Calculated properties

Q: What does HSE06 on r2SCAN geometries give for a Zn atom (neighbours O at 1.90, 1.96 and 1.96 Å; nearest metal Zn at 2.69 Å; 2.03 Å from the defect) at an O vacancy (charge +1; the missing O was bonded to 4 Zn; nearest metals Zn at 1.8 Å, Zn at 1.9 Å, Zn at 2.0 Å, Zn at 2.5 Å and Zn at 3.2 Å) in amorphous In-Zn oxide (In:Zn = 1:5) (remark: a learned potential made the glass; this form is never the stable one in HSE06)?
A: The s-orbital spin population in the atom's PAW sphere is 0.024 electrons, the p-projected spin density integrated over the atomic PAW sphere is 0.030 electrons and the d-orbital spin population in the atom's PAW sphere is 0.008 electrons.

Q: What does r2SCAN with half a core hole give for an O atom (neighbours Zn at 1.94 Å (which has 3 O), Zn at 1.96 Å (4 O), Zn at 2.11 Å (4 O), Zn at 2.26 Å (4 O); 2.72 Å from the defect) at an O vacancy (charge 0; the missing O was bonded to 1 In, 1 Ga and 2 Zn; nearest metals Ga at 1.7 Å, Zn at 1.7 Å, In at 1.8 Å, Zn at 2.3 Å and In at 3.4 Å) in amorphous In-Ga-Zn-O (In:Ga:Zn = 1:1:2) (remark: such values missed their lab check; a learned potential made the glass)?
A: The E$_{onset}$(with defect) − E$_{onset}$(without defect) for the same atom's O K-edge absorption is -0.18 eV and the defect-induced shift of the same atom's O K-edge absorption centroid is -0.34 eV.

Q: What does transition-state theory on r2SCAN+rVV10 give for tricarbonyl(trimethylenemethane)ruthenium adsorbed on OH- and NH-terminated β-Si$_{3}$N$_{4}$(0001) (6.0 OH/nm², 6.0 NH/nm²) (lateral cell area: 1.50 nm²) (remark: not checked against measurements; the slab has a lower form)?
A: The Arrhenius activation energy E$_{a}$,des for desorption of the intact molecule, T = 250 °C is 0.55 eV, the lg(A/s⁻¹) for desorption of the undissociated molecule, T = 250 °C is 17.3, the base-10 logarithm of the rate constant for desorption of the intact molecule in s⁻¹ at 150 °C is 10.7, the base-10 logarithm of the rate constant for desorption of the intact molecule in s⁻¹ at 250 °C is 12.0 and the base-10 logarithm of the rate constant for desorption of the intact molecule in s⁻¹ at 350 °C is 12.8.

Task: estimate the r2SCAN+rVV10 result for MoCl5 adsorbed on a full inhibitor layer of hexanethiol (bound by HexSH → C6H13S* + ½ H2; 6.1 per nm²) on clean W(110) (lateral cell area: 1.48 nm²) (remark: the adsorbed precursor is ionized, so this holds only at about one per cell).
Answer: nearest-neighbor distance from the molecule's Cl to inhibitor H 2.78 Å, z(Mo, precursor) − z(top heavy atom, undisturbed layer) 3.5 Å and net Bader charge on the adsorbed molecule -0.56 e

Task: estimate the r²SCAN result for gadolinium-doped GaN, hexagonal BN-like polymorph with planarity enforced, 16.7% cation-site doping (+1% biaxial strain relative to the wurtzite phase's (0001) plane, one Ga$_{40}$Gd$_{8}$N$_{48}$ SQS cell) (remark: the same calculation in HSE06 missed its lab check; 4f levels left out).
Answer: theoretical E$_{g}$ (counting any defect levels) 1.86 eV

Task: estimate the CCSD(T)//ωB97X-D3(BJ) result for the gas-phase ion-pair dissociation e⁻ + PbF$_{2}$ → PbF⁺ + F⁻ + e⁻ (remark: not checked against measurements).
Answer: thermodynamic threshold energy at 0 K 8.63 eV

Q: What does r2SCAN with semicore states give for an O atom (bonded to 3 Ga at 1.85 to 1.92 Å) in amorphous In-Ga-Zn-O (In:Ga:Zn = 1:3:2) (undefected host, quenched structure no. 1) (remark: such values missed their lab check; a learned potential made the glass)?
A: The oxygen-17 quadrupolar coupling C_Q is 5.44 MHz.

Q: What does ωB97X-D3(BJ) give for gaseous Mg(OMe)2⁺ (doublet, cation of: dimethoxomagnesium)?
A: The Hirshfeld charge on Mg is 0.99 e, the least positive Hirshfeld partial charge on a methoxide ligand is -0.33 e, the highest Hirshfeld charge on a methoxy ligand is 0.34 e, the Hirshfeld atomic spin population of magnesium is 0.02, the minimum Hirshfeld spin population on a single methoxide ligand is 0.00 and the maximum spin population on one MeO ligand (Hirshfeld) is 0.97.

Task: estimate the r²SCAN result for AlN (wurtzite), Li content 4.17% and Si content 8.33% of cation sites (stress-free, Al$_{42}$Si$_{4}$Li$_{2}$N$_{48}$ SQS supercell, one configuration) (remark: not checked against measurements).
Answer: a lattice parameter 3.099 Å and lattice constant c 4.961 Å

Task: estimate the PW6B95-D3(BJ)//ωB97X-D3(BJ) result for the addition MoO$_{2}$Cl$_{2}$(g) + HI(g) → MoO(OH)Cl$_{2}$I(g) (remark: not checked against measurements).
Answer: 298 K activation enthalpy for the singlet channel measured from the separated-reactant asymptote 59.2 kJ/mol

Q: What does r2SCAN+rVV10 give for single Pd atom on unsupported 1H-phase MoSe$_{2}$ monolayer with a Mo vacancy and three of the Se atoms bonded to it also missing, cut from the upper face (adsorbed from below)?
A: The Bader charge of Pd is -0.02 e, the Hirshfeld magnetic moment of Pd is 0.00 μB, the total magnetic moment is 0 μB, the minimum Pd–Se distance is 2.40 Å and the minimum Pd–Mo distance is 2.73 Å.

Task: estimate the scalar-relativistic r2SCAN result for a pair of neutral Ge and Sb atoms in vacuum (lowest state found, V(r)/(Z_1Z_2e²/4πε_0r)) (remark: not checked against measurements).
Answer: screening function at an interatomic distance of 1.3 Å 0.00255, screening function at an interatomic distance of 1.4 Å 0.00176, screening function at an interatomic distance of 1.5 Å 0.00118, screening function at an interatomic distance of 1.6 Å 0.000747, screening function at an interatomic distance of 1.8 Å 0.000194 and screening function at an interatomic distance of 2 Å -9.29e-05

Task: estimate the r2SCAN+rVV10 result for a bilayer of PtSSe (S-Pt-Se from the bottom) on H-MoTe2 in AbA BcA stacking (stacking notation starts at the bottom, capitals mark anions, common in-plane lattice imposed on the layers) (remark: not checked against measurements).
Answer: vertical distance between the nearest atomic planes of adjacent layers 3.096 Å, electrostatic potential difference (vacuum above minus vacuum below) 276.2 mV, wavenumber of the rigid-layer shear mode 18.9 cm^-1, interlayer breathing frequency ω$_{LB}$ in the rigid-layer model 26.0 cm^-1 and transferred electron density Δn (bottom layer → top layer) 14.66 ×10¹² cm⁻²

Q: What does BEEF-vdW on rescaled rev-vdW-DF2 geometries give for Mo_Pt in PtSi(011) (Si-terminated, site depth 4.0 Å) (c > a > b cell setting) (remark: the same calculation in rev-vdW-DF2 missed its lab check on pure metals)?
A: The formation energy of substitutional Mo on the Pt site (referenced to the elemental solids) is 0.79 eV.

Q: What does r2SCAN+rVV10 give for the reaction Cl* + H* → HCl(g) (recombinative desorption) at neighbouring atoms of two dimers in one row (Ge-Cl and Ge-H) on otherwise H-covered Si(001)-2×1, with its top two layers of Ge (2.36 nm² cell) (remark: the saddle may be that of another motion)?
A: The ZPE correction to E$_{a}$ is -0.03 eV.

Q: What does HSE give for Ti adsorbed on free-standing monolayer 1T-HfS$_{2}$ (remark: depends on the cell's size; a charge is only barely stable; such values missed their lab check)?
A: The (0/-) acceptor level above the valence band is 2.09 eV, the (0/-) acceptor level below the conduction band is 0.09 eV and the vacuum-referenced (0/-1) charge transition level is -4.97 eV.